First-principles data

Q: What does r2SCAN give for ZnPd₂Pt₅ (#139) (-2.4% (100) biaxial strain)?
A: The lattice constant c is 15.35 Å, the density is 17.69 g/cm³, the mean distance to the nearest neighbour is 2.678 Å, the shortest distance from Pt to its first shell of neighbours is 2.663 Å, the longest distance from Pt to its first shell of neighbours is 2.831 Å and the strain normal to the (100) plane is 3.221 %.

Q: What does r2SCAN give for In₃Ni₈Ag (#160) (+1.5% (101̄0) biaxial strain)?
A: The lattice constant c is 24.05 Å, the density is 9.451 g/cm³, the mean distance to the nearest neighbour is 2.521 Å, the shortest distance from Ni to its first shell of neighbours is 2.384 Å, the longest distance from Ni to its first shell of neighbours is 2.472 Å and the strain normal to the (10-10) plane is -1.709 %.